an ordered Hf0.5Ti0.5N(11-20) slab (R-3m) (9.3-Å-thick slab) was studied in GGA-PBEsol, where its surface formation energy equals 2.92 J/m2.
an AgCaLaY(110) slab (P4mm) (5.1-Å-thick slab) was studied in r²SCAN, where its surface formation energy equals 0.69 J/m2.